Calculated properties

- Zn3In2O6 (R3m), point defect V(O)^{0} (site 6 of 6), 33-atom cell, from the pure elements: PBE+D3(BJ) (remark: doubtful: it includes the strain energy of another functional's geometry) E_form 4.00 eV